RhPt2Sn (P4/mmm), uniaxial strain ∥ [110]: -1.2%; r2SCAN; near-Fermi-level density of states (DOS, window half-width ≈ 0.2 eV): 0.635 states/eV per atom; mean carrier speed at the Fermi energy: 3.066 10⁵ m/s; strain energy per atom: 2.101 meV atom⁻¹; applied uniaxial stress (σ > 0 for tension): -3.606 GPa